Calculated properties

crystal, space group, theory, remark, result, experimental value
Zr3Ti4Al2, P63/mmc, DFT (r2SCAN), -, highest magnetic moment on any atom 0.64 μB; μ0M 0.10 T; magnitude of the spin polarisation of the Fermi-level density of states 14 %, -
LaVOSe2, C2/m, DFT (r2SCAN), -, highest magnetic moment on any atom 1.86 μB; μ0M 0.00 T; magnitude of the spin polarisation of the Fermi-level density of states 0.0 %; magnetic energy difference ΔE = E_other − EFM (lowest-energy other order) -65 meV per magnetic atom, -
Sr2AlUO6, P21/c, DFT (r2SCAN), the magnetic order is undecided, highest magnetic moment on any atom 0.87 μB; μ0M 0.00 T; magnetic energy difference ΔE = E_other − EFM (lowest-energy other order) 0.0 meV per magnetic atom, -
MgNi5O6, C2/m, r2SCAN+U, the magnetic order is undecided, highest magnetic moment on any atom 1.67 μB; μ0M 0.21 T; magnetic energy difference ΔE = E_other − EFM (lowest-energy other order) -90 meV per magnetic atom, -
CrHfTaO6, P312, DFT-PBE, -, highest magnetic moment on any atom 2.32 μB; μ0M 0.00 T; magnetic energy difference ΔE = E_other − EFM (lowest-energy other order) -3.6 meV per magnetic atom, -
Mg2Cr(PO4)2, P-1, r2SCAN+U, -, highest magnetic moment on any atom 3.06 μB; μ0M 0.00 T; magnetic energy difference ΔE = E_other − EFM (lowest-energy other order) -8 meV per magnetic atom, -
(NH4)2ReI6, Fm-3m, r2SCAN+rVV10, -, highest magnetic moment on any atom 2.10 μB; μ0M 0.00 T; magnetic energy difference ΔE = E_other − EFM (lowest-energy other order) -26 meV per magnetic atom, -
pyrophanite (MnTiO3), R-3, DFT (r2SCAN), -, highest magnetic moment on any atom 4.05 μB; μ0M 0.00 T; magnetic energy difference ΔE = E_other − EFM (lowest-energy other order) -46 meV per magnetic atom, "ordered moment = 4.6 μB (for Mn, neutron diffraction)"